Cr3Si [Pm-3n], (111) surface by r2SCAN => E_vac − E_F 4.21 eV; vs experimental value: Cr3Si (phase not stated): work function = 3.23 eV (1400 K, thermionic emission)